Computed values

With r2SCAN+U, we obtain for MnSrSeO₆ [P312] (at 300 K) a cubic forces at classical thermal displacements percent of harmonic of 12, a four phonon percent of heat carrying phonons scattering of 4 and a tunnelling percent of conductivity of 2. Calculations on Ba₂ZnAs₂ (barium zinc arsenide) [Ibam] (at 300 K) with r2SCAN+rVV10 yield a cubic forces at classical thermal displacements percent of harmonic of 21, a four phonon percent of heat carrying phonons scattering of 5 and a tunnelling percent of conductivity of 7. With r2SCAN+rVV10, we obtain for Ba₂MgP₂ (barium magnesium phosphide) [Cmc2₁] (at 600 K) a cubic forces at classical thermal displacements percent of harmonic of 24, a four phonon percent of heat carrying phonons scattering of 11 and a tunnelling percent of conductivity of 11. Calculations on BiCa₂Ba₂SbO [I4mm] (at 300 K) with r2SCAN+rVV10 yield a cubic forces at classical thermal displacements percent of harmonic of 16, a four phonon percent of heat carrying phonons scattering of 13 and a tunnelling percent of conductivity of 5. With r2SCAN+U, we obtain for MgVO₂ (magnesium vanadium oxide) [R3̄m] (at 300 K) a cubic forces at classical thermal displacements percent of harmonic of 14, a four phonon percent of heat carrying phonons scattering of 15 and a tunnelling percent of conductivity of 1. Calculations on LaAgOSe [P4/nmm] (at 300 K) with r2SCAN yield a cubic forces at classical thermal displacements percent of harmonic of 18, a four phonon percent of heat carrying phonons scattering of 14 and a tunnelling percent of conductivity of 8. Calculations on calcium manganese germanium garnet (Ca₃Mn₂Ge₃O₁₂) [I4₁/a] (at 600 K) with r2SCAN+U yield a cubic forces at classical thermal displacements percent of harmonic of 23, a four phonon percent of heat carrying phonons scattering of 8 and a tunnelling percent of conductivity of 53. Calculations on orthorhombic dysprosium chromite (at 300 K) with r2SCAN+U yield a cubic forces at classical thermal displacements percent of harmonic of 14, a four phonon percent of heat carrying phonons scattering of 8 and a tunnelling percent of conductivity of 4. Calculations on InGeIrO₆ [P3̄1c] (at 600 K) with r2SCAN yield a cubic forces at classical thermal displacements percent of harmonic of 18, a four phonon percent of heat carrying phonons scattering of 6 and a tunnelling percent of conductivity of 8. With r2SCAN, we obtain for Ca2AlGeP [P21/m] (at 300 K) a cubic forces at classical thermal displacements percent of harmonic of 19, a four phonon percent of heat carrying phonons scattering of 16 and a tunnelling percent of conductivity of 9. With r2SCAN, we obtain for YSc₃S₆ (yttrium scandium sulfide) [P2₁/m] (at 600 K) a cubic forces at classical thermal displacements percent of harmonic of 23, a four phonon percent of heat carrying phonons scattering of 11 and a tunnelling percent of conductivity of 27. Calculations on MoRu7 [P-6m2] (at 300 K) with r2SCAN yield a cubic forces at classical thermal displacements percent of harmonic of 12, a four phonon percent of heat carrying phonons scattering of 13 and a tunnelling percent of conductivity of 1. With r2SCAN+rVV10, we obtain for Zn₂SiTe₄ [I4̄2m] (at 600 K) a cubic forces at classical thermal displacements percent of harmonic of 27, a four phonon percent of heat carrying phonons scattering of 17 and a tunnelling percent of conductivity of 4. Calculations on gallium(II) sulfide (GaS) [R3m] (at 300 K) with r2SCAN+rVV10 yield a cubic forces at classical thermal displacements percent of harmonic of 17, a four phonon percent of heat carrying phonons scattering of 11 and a tunnelling percent of conductivity of 0.00. With r2SCAN+rVV10, we obtain for La2NI3 [C2/m] (at 300 K) a cubic forces at classical thermal displacements percent of harmonic of 17, a four phonon percent of heat carrying phonons scattering of 6 and a tunnelling percent of conductivity of 8. With r2SCAN+rVV10, we obtain for Cs₂Pd₃S₄ (cesium palladium sulfide) [Fmmm] (at 300 K) a cubic forces at classical thermal displacements percent of harmonic of 20, a four phonon percent of heat carrying phonons scattering of 13 and a tunnelling percent of conductivity of 2.